Calculated properties

crystal & system & method & remark & mean reaction energy (from zero up to this coverage) [eV] \\
\hline
O-adsorbed diamond(100) (θ = 23.7 O/nm², clean starting surface: 2×1, symmetric dimers) & reaction O(g) → O(surface), surface unit cell of 1.01 nm² & rev-vdW-DF2//r²SCAN+rVV10 & r2SCAN+rVV10 missed its lab check on metals; a rebuilt layer, which a real surface needn't reach; r2SCAN+rVV10's magnetism here may be an artefact & -5.56 \\
Cl-substituted m-HfO$_{2}$($\bar{1}$11), initially bare, with 6.9 O per nm² removed and 2 Cl added for each & reaction O(surface) + Cl2(g) → 2 Cl(surface) + 1/2 O2(g), surface unit cell of 1.31 nm² & r²SCAN+rVV10 & not checked against measurements; a rebuilt layer, which a real surface needn't reach & -0.24 \\